Calculated properties

Q: What does PBEsol give for TiNi3 in Pmmn (at 5 GPa) (remark: doubtful: the average over energy may be far from the value at the Fermi level itself, and can even change the other way)?
A: The density of states within about 0.2 eV of the Fermi level is 0.476 states/eV per atom.